First-principles data

GeAs2Te4 (R-3m), vanadium atom occupying a germanium lattice site, substitution level 1/4 by r²SCAN (remark: doubtful: it includes the strain energy of another functional's geometry) → substitution energy -1.01 eV
Hf6CN5 (R-3), arsenic atom occupying a nitrogen lattice site (site 1 of 3), substitution level 1/20 by GGA-PBEsol → substitution energy 4.81 eV